Calculated properties

r2SCAN+U+rVV10 predicts that the spinel MnFe2O4(100) surface (remark: may be polar) has a surface energy per unit area of 1.69 J/m2.
the study of adsorption in HSE06+D4 (starting from r2SCAN's structures) predicts that the ZrCu6Si2(112) surface (P4/mmm, No. 123) has a ΔE_ads of H (HSE06-D4) of -0.44 eV.